Computed values

Task: estimate the PBE0-D3(BJ) on r2SCAN+rVV10 geometries result for the reaction B-N + NH3 → B-NH2 + H-N of one molecule with one B-N bond in Si₂₈B₂₄N₅₄C₈H₁₀ model of amorphous SiBCN with 8 at.% hydrogen (one bond picked for low E_TS, r = 1.46 Å, attacked B coordination: 1 N + 2 C, leaving N coordination: 1 B + 2 Si at 98°/130° to the bond) (remark: not checked against measurements; the glass is a bond-switching model; this glass's gap and easiest reactions may be those of defects).
Answer: E(pre-reaction complex) − E(empty glass) − E(free molecule) -1.49 eV

Q: What does r2SCAN+rVV10 give for Pca2₁ ZrO₂ with Al on 9.38% and V on 9.38% of the cation sites (cell and ions relaxed to zero stress, single Zr₂₆Al₃V₃O₆₄ SQS cell, single-domain state, 1 along the long axis, 3 along P measured from the fluorite phase) (remark: not checked against measurements; the polar phase is strongly distorted; uncertain, as one strain is very soft; functionals disagree widely)?
A: The d33 is 2.2 pm/V.

Task: estimate the r2SCAN on r2SCAN+rVV10 geometries result for an N atom (in C6H21HfN3O4Ta; bonded to 2 C and Hf; one of 3 alike) of the adsorbed product of the step Ta-O-H* + Hf(NMe2)4 → Ta-O-Hf(NMe2)3* + HNMe2 (earlier: TaCl5 binds at O-H and loses Cl as HCl, then H2O replaces the grafted group's Cl with OH, releasing HCl (four times)) on α-cristobalite SiO₂(101) surface with 4.9 single silanol groups per nm² (coverage = 0.61/nm2) (remark: the product may have lower forms).
Answer: Q_Bader of N (ground state) -1.31 e, Bader charge on N in the core-hole state, including the charge of the hole -1.19 e, Bader electrons gained by the adsorbate upon core-hole creation (overestimates the charge transfer) 0.07 and range of initial-state N 1s core-level shifts among like atoms (max − min) 0.09 eV

Task: estimate the rev-vdW-DF2 on r2SCAN+rVV10 geometries result for the reaction Si-O + H2 → Si-H + H-O of one molecule with one Si-O bond in methyl-terminated OSG (SiCOH) with Me/Si = 1.0 (Si₂₂C₂₂O₃₃H₆₆ cell) (attack on Si bonded to 2 O and 2 C, cleaving one typical 1.64 Å bond to O that bridges 2 Si at 149°) (remark: barely checked against measurements; the glass is a bond-switching model; probably about 0.2 eV too low, to judge by coupled cluster on molecules).
Answer: transition-state energy relative to the gas-phase molecule and pristine glass 2.63 eV and activation barrier ΔE‡ referenced to the molecule's most stable precursor state at the bond 2.58 eV

Q: What does HSE06 on r2SCAN geometries give for an O atom (bonded to 3 In and 1 Ga; 3.29 Å from the defect) at an O vacancy (charge 0; the missing O was bonded to 1 In, 1 Ga and 2 Zn; nearest metals Ga at 1.7 Å, Zn at 1.8 Å, Zn at 2.3 Å, In at 2.4 Å and Zn at 3.2 Å) in amorphous InGaZnO₄ (remark: such values missed their lab check; a learned potential made the glass; the sign means little, as η is near 1)?
A: The C_Q (e²qQ/h) of ¹⁷O is -2.61 MHz.

Q: What does r2SCAN+rVV10 give for the etch step *MoBr2 + *Br → MoBr3(g) (the Mo is an adatom, and takes Br from the terrace) on Mo(110) bearing 0.9 terrace Br per nm² (simulation cell with a 1.12 nm² cross-section parallel to the surface) (remark: other bonds change too; the open-shell product is less sure)?
A: The ΔE_ZPE for the reaction to the separated products is -0.03 eV.

Q: What does RPBE//r2SCAN+rVV10 give for the reaction S(surface) + 1/2 Cl2(g) → Cl(surface) + 1/2 S2(g) on monolayer MoS₂ with 2.9 S per nm² replaced by Cl (simulation cell with a 1.40 nm² cross-section parallel to the surface) (remark: not checked against measurements)?
A: The average reaction energy from zero to this coverage is 1.61 eV.

Q: What does RPBE on rescaled r2SCAN geometries give for a free-standing 0.44 nm diameter [111] nanowire of Ir in Fm-3m (7 atoms per repeat)?
A: The highest atom-resolved magnetic moment is 1.44 μB, the minimum local magnetic moment (negative if antiparallel to the largest) is 0.40 μB and the sum of local magnetic moments per 7-atom cell is 7.51 μB.

Task: estimate the scalar-relativistic LDA result for an isolated neutral Mn–Te atom pair (CM-frame energies, classical scattering off the repulsive wall of the lowest electronic state found) (remark: not checked against measurements).
Answer: diffusion cross-section Q⁽¹⁾ at E = 100 eV 4.48 Å², diffusion cross-section Q⁽¹⁾ at E = 300 eV 2.81 Å², diffusion cross-section Q⁽¹⁾ at E = 1000 eV 1.48 Å² and diffusion cross-section Q⁽¹⁾ at E = 3000 eV 0.780 Å²

Task: estimate the ωB97X-V result for the transition state of the gas-phase reaction MoOF4 + Si(OH)(CH3)(OSiH3)2 → MoO(OSi(CH3)(OSiH3)2)F3 + HF (singlet path; second reactant: a molecular model of a silanol beside a methyl; surface modeled: a low-k organosilicate).
Answer: Mo-F distance (breaking bond) 2.17 Å, Mo–F Mayer BO (bond being broken) 0.44, H-O distance (breaking bond) 1.17 Å, H–O Mayer BO (bond being broken) 0.49, length of the forming Mo–O bond 2.04 Å and BO_Mayer(Mo–O) of the forming bond 0.64

Task: estimate the DFT-HSE06 result for wurtzite AlN alloyed with Zn and Sn at 25% and 25% of the cation sites, respectively (unstressed, disorder represented by a single Al₂₄Zn₁₂Sn₁₂N₄₈ quasirandom cell) (remark: the same calculation in r2SCAN+rVV10 missed its lab check).
Answer: ordinary component of the high-frequency dielectric tensor, E ⊥ c 5.10 and ε_∞,∥ 5.30

Q: What does HSE06+D3(BJ) give for an O vacancy near the interface of amorphous HfO2 on monolayer MoS2 (1.1 Å into the amorphous HfO2 from interface 1, total charge +1, reaction: H in the O vacancy → the vacancy + H on a nearby anion) (remark: one path at one site in one model; may include a change elsewhere in the stack; not checked against measurements)?
A: The forward reaction barrier is 0.93 eV, the activation energy for the reverse reaction, E_a,r is 0.14 eV and the total-energy change from initial to final state is 0.79 eV.

Task: estimate the RPBE result for pseudomorphic Pt on bare TiN(100) (remark: the same calculation in r2SCAN+rVV10 missed its lab check on wetting; includes a change of the substrate itself).
Answer: ΔE_f (ML 1) per atom vs. unstrained bulk metal, negative for wetting 0.59 eV, layer-resolved formation energy per atom, ML 2, relative to unstrained bulk metal 0.31 eV, areal energy cost of depositing the first monolayer from the bulk metal (negative if favorable) 1.06 J m⁻² and E_b per atom at 1 ML vs. free atoms (positive = bound) 4.24 eV

Task: estimate the PBE0-D3(BJ)//ωB97X-D3(BJ) result for the gas-phase dissociative ionization e⁻ + ZnCp → Zn + Cp⁺ + 2 e⁻ (remark: not checked against measurements).
Answer: thermochemical reaction threshold ΔE(0 K) 8.95 eV

Q: What does optB88-vdW//rev-vdW-DF2 give for the decomposition of adsorbed Rh(CH₃C(CH₂)CH₃)(CO)₂ to adsorbed Rh(CO)₂ and CH₃C(CH₂)CH₃ species on the Al/Rh-terminated (110) surface of RhAl (remark: this method puts whole depositions too far uphill)?
A: The reaction energy with each species adsorbed separately is 0.24 eV.

Q: What does scalar-relativistic PBE0 give for an isolated neutral P–Mn atom pair (ΔE = E_pair − ΣE_atom, lowest electronic state identified) (remark: not checked against measurements)?
A: The potential energy of interaction with the atoms 1.8 Å apart is -0.317 eV and the potential energy of interaction with the atoms 2 Å apart is -1.396 eV.

Q: What does DFT-r2SCAN give for substitutional As on the N site next to a N vacancy in α-gallium mononitride (charge +3, atom: Ga with 2 N at 1.86 Å and 1 As at 2.24 Å, 2.2 Å from the defect)?
A: The QTAIM atomic charge of Ga in the ground state is 1.23 e and the shift in the QTAIM atomic charge of Ga from its value in the defect-free crystal is -0.38 e.

Q: What does scalar-relativistic r2SCAN give for an isolated neutral Br–Pt atom pair (ΔE = E_pair − ΣE_atom, lowest electronic state identified) (remark: not checked against measurements; lacks spin-orbit coupling, which matters here)?
A: The potential energy of interaction with the atoms 1.8 Å apart is 0.743 eV, the potential energy of interaction with the atoms 2 Å apart is -2.448 eV and the potential energy of interaction with the atoms 2.2 Å apart is -3.288 eV.

Task: estimate the ωB97M-V/SMD//B3LYP-D4 with no outer waters result for the [Ti(C₆H₄O₂)(OH)₃(H₂O)]⁻ anion in water (distorted octahedral, singlet, ligand bound by 2 phenolic O; ligand, in any protonation state: catecholate).
Answer: partial charge on Ti from IAO population analysis 1.46 e, intrinsic atomic orbital charge on the catecholate ligand -1.21 e, average IAO charge per hydroxide ligand -0.45 e, IAO charge on the water ligand 0.11 e and net atomic charge of the most positive H from IAO population analysis 0.423 e

Q: What does DFT-r2SCAN give for substitutional Y on the Hf site in monoclinic hafnium(IV) oxide in P2₁/c, no. 14 (net charge -1 e) (remark: such values missed their lab check)?
A: The initial-state O 1s core-level binding energy shift relative to pristine bulk for an atom 2.2 Å from the defect center (3rd highest value among 3 inequivalent site types at that distance) is -0.62 eV, the initial-state O 1s core-level binding energy shift relative to the pristine crystal for an atom 2.2 Å from the defect center (2nd highest value among 3 inequivalent site types at that distance) is -0.52 eV, the initial-state O 1s BE shift vs. pristine bulk (one atom at 2.2 Å from the defect center, highest-valued of 3 distinct environments there) is -0.43 eV, the oxygen 1s initial-state chemical shift in binding energy, referenced to the perfect lattice and averaged over the 3 atoms in the lower-valued of 2 distinct sets lying 2.3 Å from the centre of the defect is -0.46 eV, the initial-state ΔE_B(O 1s) w.r.t. perfect crystal (one atom at r = 2.3 Å from defect center, higher-valued of 2 site types at this r) is -0.34 eV and the initial-state chemical shift of the oxygen 1s binding energy for one atom 3.6 Å from the centre of the defect, referenced to the perfect lattice is -0.21 eV.

Q: What does ωB97M-V/SMD//B3LYP-D4 give for aqueous Si-Br scission on post-halogen-etch Si (Si(SiH₃)₃-Br cluster) with F⁻ as the attacking species (3 additional explicit water molecules, 1 M etchant, associative mechanism) (remark: this method missed its lab check)?
A: The Gibbs free energy of association of the separated reactants into the reactant complex at 25 °C is 49.4 kJ/mol, the relative Gibbs energy of the intermediate adduct (25 °C, separated reactants taken as zero) is -39.2 kJ/mol and the ΔG of the product complex vs. separated reactants (25 °C) is -43.4 kJ/mol.

Task: estimate the ωB97M-V with measured sublimation enthalpies and rev-vdW-DF2's formation energy of the solid result for the reaction TiCpCl3(g) + 7/4 Si2H6(g) → TiSi2(s) + 3/2 SiCl2(g) + 5/2 C2H4(g) + 11/4 H2(g) (remark: this method missed its lab check).
Answer: reaction enthalpy at 298 K 1.33 eV

Q: What does r2SCAN on r2SCAN+rVV10 geometries give for a C atom (bonded to H and 2 C; one of 5 alike) of intact adsorbed MgCp2 on bare CoSi2(111), ending in a Si-Co-Si trilayer (coverage 0.91 per nm²) (remark: partly dissociated, with a bond stretched by over 18%)?
A: The Q_Bader of C (ground state) is -0.14 e, the Bader charge on C in the core-hole state, including the charge of the hole is -1.26 e, the Bader electrons gained by the adsorbate upon core-hole creation (overestimates the charge transfer) is 0.70 and the range of initial-state C 1s core-level shifts among like atoms (max − min) is 0.51 eV.

Q: What does HSE06+D3(BJ)//r2SCAN+rVV10 give for an adsorbed nickel cluster of 2 atoms on clean MgO(100) (minimum-energy configuration found, non-reacted with the surface) (remark: the same calculation in r2SCAN+rVV10 missed its lab check)?
A: The average binding energy per atom of the supported cluster, free-atom reference (positive = bound) is 2.04 eV.

Task: estimate the scalar-relativistic CCSD(T) result for an isolated neutral P–S atom pair (ΔE = E_pair − ΣE_atom, lowest electronic state identified) (remark: not checked against measurements).
Answer: potential energy of interaction with the atoms 1.5 Å apart 0.967 eV, potential energy of interaction with the atoms 1.6 Å apart -1.805 eV and potential energy of interaction with the atoms 1.8 Å apart -4.030 eV

Q: What does RPBE//r2SCAN+rVV10 give for an inhibitor layer of 1,2-ethanedithiol (bound by ethanedithiol → C2H5S2* + ½ H2) on bare ruthenium(0001) (cell footprint 1.57 nm²) (remark: r2SCAN+rVV10 missed its lab check on layers' densities and losses)?
A: The differential adsorption reaction energy per molecule, 0 → 0.6 molecules/nm² (negative = exothermic) is -2.01 eV, the differential adsorption reaction energy per molecule, 0.6 → 1.3 molecules/nm² (negative = exothermic) is -1.71 eV, the differential adsorption reaction energy per molecule, 1.3 → 1.9 molecules/nm² (negative = exothermic) is -1.45 eV, the differential adsorption reaction energy per molecule, 1.9 → 2.5 molecules/nm² (negative = exothermic) is -1.45 eV, the differential adsorption reaction energy per molecule, 2.5 → 3.2 molecules/nm² (negative = exothermic) is -0.92 eV and the differential adsorption reaction energy per molecule, 3.2 → 3.8 molecules/nm² (negative = exothermic) is -0.18 eV.

Q: What does HSE06 (relaxed in HSE06) give for nitrogen substituting for oxygen in amorphous indium gallium zinc oxide (In:Ga:Zn = 4:2:3) (O site originally coordinated by Ga (1.83 Å), Zn (2.03 Å) and In (2.18 Å)) (remark: a learned potential made the glass; not checked against measurements, and a related check on crystals missed; one site in one model)?
A: The (0/1−) acceptor level below the conduction band is 0.41 eV and the (0/1−) acceptor level above the valence band is 1.80 eV.

Q: What does r2SCAN-D4//ωB97X-D3(BJ) give for the gas-phase dissociative ionization e⁻ + WCp → W + Cp⁺ + 2 e⁻ (remark: not checked against measurements; a ground state's spin is unsure; a structure keeps a stray imaginary mode)?
A: The thermochemical reaction threshold ΔE(0 K) is 11.38 eV.

Q: What does ωB97M-V/C-PCM//B3LYP-D4 give for the aqueous cleavage of the Si-N bond of Si(OH)3-NHSi(OH)3 (a cluster model of silicon nitride) by HF with H3O⁺ (3 further explicit waters, etchant at 1 mol/L, its parts already together, associative path) (remark: this method missed its lab check; ωB97M-V's Si-N barriers are far below those from measured etch rates)?
A: The Δ‡G at 25 °C (greatest increase from the reactants or any preceding local minimum) is 17.2 kJ/mol and the log₁₀(k_TST/s⁻¹) per bond (25 °C, [preassociated etchant] = 1 M) is 9.8.

Q: What does r2SCAN+rVV10//rev-vdW-DF2 give for the elementary step Al(CH₂CHCH₂)I* → AlI* + CH₂CHCH₂* on NiAl(110) with mixed Al/Ni termination (remark: this method puts whole depositions too far uphill)?
A: The reaction energy with each species adsorbed separately is 0.19 eV.

Task: estimate the DFT-r2SCAN result for an O atom (bonded to 1 In, 1 Ga and 2 Zn; 3.30 Å from the defect) at interstitial H (charge +1; as a hydroxyl; nearest metals In at 2.6 Å, Zn at 2.6 Å, In at 2.6 Å, In at 2.6 Å and In at 2.7 Å) in amorphous In-Ga-Zn oxide (In:Ga:Zn = 5:1:3) (remark: not checked against measurements; a learned potential made the glass; without the cell's charged background, about 0.2 eV higher per unit of positive charge; with the core hole its sign may differ).
Answer: initial-state O 1s binding energy relative to the average for oxygen in the defect-free film 0.26 eV and O 1s binding energy shift in the initial-state approximation, relative to the same atom without the defect 0.08 eV

Task: estimate the r2SCAN+SOC result for cubic ZrPt₃ (DFT-r2SCAN optimised crystal structure).
Answer: ⟨v_F⟩ 6.62 ×10⁵ m/s